Compound  System  Theory  Remark  Result
Si on C's site near the interface of nitrided SiO2 on the polar faces of 4H-SiC  3.1 Å into the 4H-SiC from interface 2, the C face, (000-1), of 4H-SiC against nitrided SiO2, at a site bonded to 4 Si  DFT-HSE06  one site in one model; a metastable level; not converged with the cell's size; a broken-symmetry spin state; this method missed its lab check  vertical level above valence band of 4H-SiC (charge +2 to +1) 0.63 eV; relaxation energy after the vertical transition (charge +2 to +1) 0.46 eV; vertical level above valence band of 4H-SiC (charge +1 to +2) -0.08 eV; relaxation energy after the vertical transition (charge +1 to +2) 0.24 eV; mass-weighted displacement ΔQ between the charge states (+2/+1) 1.3 amu^½ Å
interstitial carbon near the 4H-SiC(0001)/Al2O3 interface  0.6 Å into the amorphous Al2O3 from interface 2, the C face, (000-1), of 4H-SiC against Al2O3, bonded to 1 C + 1 O at charge +2, bonded to 1 Al + 1 C + 1 O at charge -4  DFT-HSE06  one site in one model; one charge is only metastable; includes a wider rearrangement of the stack; this method missed its lab check; includes rebonding  vertical level above valence band of 4H-SiC (charge +1 to 0) 2.43 eV; relaxation energy after the vertical transition (charge +1 to 0) 4.02 eV; mass-weighted displacement ΔQ between the charge states (+1/0) 21.3 amu^½ Å